Computed values

CuMgZnAlTe4 (I-4) by r2SCAN → formation enthalpy -0.60 eV atom⁻¹
RbAlSbH (R3m) by r2SCAN → formation enthalpy -0.45 eV atom⁻¹
WRh5Al4 (P4/mmm) by r2SCAN → formation enthalpy -0.94 eV atom⁻¹
sodium gold carbide NaAuC2 (P4/mmm) by HSE06 → formation enthalpy 0.22 eV atom⁻¹
rubidium strontium bismuth bromide RbSrBiBr6 (P312) by HSE06 → formation enthalpy -1.63 eV atom⁻¹
Na2YScTe4 (P2/m) by PBEsol → formation enthalpy -1.24 eV atom⁻¹
Pt2CuGa (Fm-3m) by PET-MAD-S 1.6 (machine-learned potential) → formation enthalpy -0.49 eV atom⁻¹
zinc tantalum niobium nitride Zn4TaNbN6 (Cm) by HSE06 → formation enthalpy -0.55 eV atom⁻¹
In3Ga2AlSb6 (C222) by PBEsol → formation enthalpy -0.09 eV atom⁻¹
calcium platinum lead oxide CaPtPb2O6 (Cmmm) by MACE-MPA-0 (machine-learned potential) → formation enthalpy -1.44 eV atom⁻¹
BSe (R-3m) by HSE06 (remark: doubtful: it includes the strain energy of another functional's geometry) → formation enthalpy -0.22 eV atom⁻¹
BaRaCaSO6 (F-43m) by r2SCAN → formation enthalpy -2.35 eV atom⁻¹